{"formula": "YNiB4", "sg": "Pbam", "xc": "DFT (r2SCAN)", "shear modulus [GPa]": 152, "Young's modulus [GPa]": 365}
{"formula": "Li2PbTeO6", "sg": "Pnn2", "xc": "r²SCAN+rVV10", "density [g/cm³]": 6.48, "energy above competing phases [meV/atom]": -6, "cohesive energy [eV/atom]": 4.10}
{"formula": "Ir2Mo4N3", "sg": "P63/mmc", "xc": "DFT (r2SCAN)", "formation energy [eV per atom]": -0.4}
{"formula": "NaAgAu2Ti2O6", "sg": "C2/m", "xc": "hybrid DFT (HSE06)", "theoretical band gap [eV]": 2.0}
{"formula": "InPO4", "sg": "Pnma", "xc": "hybrid DFT (HSE06)", "formation energy [eV per atom]": -2.1}
{"formula": "Th2Ir2In", "sg": "Cmmm", "xc": "DFT (r2SCAN)", "magnetic moment [μB per atom]": 0.0}
{"formula": "MnRhPdGa (213)", "sg": "I-4m2", "xc": "DFT (r2SCAN)", "surface energy [J/m²]": 1.8}
{"formula": "ScZr2Ge3 (001)", "sg": "Cmcm", "xc": "DFT (r2SCAN)", "surface energy [J/m²]": 1.4}
{"formula": "Ag2Ga2TeS3", "sg": "C2", "xc": "DFT (r2SCAN)", "shear modulus [GPa]": 18, "Young's modulus [GPa]": 50}
{"formula": "TaWCN", "sg": "Pmm2", "xc": "DFT (r2SCAN)", "volume [Å³ per atom]": 11}
{"formula": "Ni5Pd4", "sg": "Immm", "xc": "DFT (r2SCAN)", "mean surface energy of the equilibrium shape [J/m²]": 1.55, "share of the equilibrium shape on its main form of face [%]": 51, "flatness of the equilibrium shape": 1.11, "elongation of the equilibrium shape": 1.11, "sphericity of the equilibrium shape": 0.90, "formation energy of a 5 nm particle [eV per atom]": 0.190}
{"formula": "Mg3Nb6O11", "sg": "P-3m1", "xc": "r²SCAN+rVV10", "formation energy [eV per atom]": -2.7}